Cr2Mo3W3N8 (space group P3m1), point defect Sb_Mo (site 3 of 3), 11.1% Sb-doped; HSE06 hybrid DFT (remark: doubtful: the cells may be in different spin or electronic states, so their differences needn't come from the stated change); density of states within about 0.4 eV of the Fermi energy 0.223 states/eV per atom; spin polarisation of the electronic states near the Fermi level -10.00 %; M_tot per cell 15.99 Bohr magnetons; largest on-site spin moment 2.720 Bohr magnetons
Li4Au (space group I4/m); HSE06 hybrid DFT; density of states within about 0.4 eV of the Fermi energy 0.299 states/eV per atom
Mg5PdAl (space group P4/mmm), In substituting for Mg (14-fold site), 1 in 20; BEEF-vdW; density of states within about 0.4 eV of the Fermi energy 0.343 states/eV per atom
La2Ir4NiGe3 (space group P-4m2), In substituting for Ir (site 1 of 3), 1 in 12; HSE06 hybrid DFT; density of states within about 0.4 eV of the Fermi energy 0.466 states/eV per atom
AlCuPtRh (space group F-43m); HSE06 hybrid DFT; density of states within about 0.4 eV of the Fermi energy 0.247 states/eV per atom
Pd4RuTi3 (space group P4/mmm), neutral point defect V_Ti (14-fold site), 32-atom simulation cell; HSE06 hybrid DFT; density of states within about 0.4 eV of the Fermi energy 0.408 states/eV per atom
Mg2IrSi2 (space group P4/mbm); LAK; density of states within about 0.4 eV of the Fermi energy 0.157 states/eV per atom
SnPt6Mg (space group P4/mmm), neutral point defect V_Pt (next to 2 Mg, 8 Pt and 2 Sn), 32-atom simulation cell; mBEEF; density of states within about 0.4 eV of the Fermi energy 0.591 states/eV per atom
Nb2AlC MAX phase (space group P63/mmc), Cd substituting for Al, 1 in 8; BEEF-vdW; density of states within about 0.4 eV of the Fermi energy 0.392 states/eV per atom
CrV5 (space group Cmmm), point defect Mn_V (site 2 of 3), 10% Mn-doped; r2SCAN meta-GGA; density of states within about 0.4 eV of the Fermi energy 1.123 states/eV per atom
Ag2MgCa3 (space group P4/mmm), neutral point defect V_Mg, 24-atom simulation cell; r2SCAN meta-GGA; density of states within about 0.4 eV of the Fermi energy 0.663 states/eV per atom
Sn3Cr2Si (space group C2); TASK (remark: not the ground state); density of states within about 0.4 eV of the Fermi energy 0.489 states/eV per atom; spin polarisation of the electronic states near the Fermi level 15.56 %; largest on-site spin moment 3.610 Bohr magnetons
RhAl2 (space group P-62m), Pd substituting for Rh (site 1 of 2), 5.56% Pd; r2SCAN meta-GGA; density of states within about 0.4 eV of the Fermi energy 0.280 states/eV per atom
B7N5P2 (space group R3m); AM05; density of states within about 0.4 eV of the Fermi energy 0.059 states/eV per atom
Rh2CuAl (space group P4/mmm); vdW-DF2; density of states within about 0.4 eV of the Fermi energy 0.825 states/eV per atom
In2AgNi3 (space group P-6m2), point defect Zn_In (6-fold site), 1-in-12 replacement; HSE06 hybrid DFT; density of states within about 0.4 eV of the Fermi energy 0.452 states/eV per atom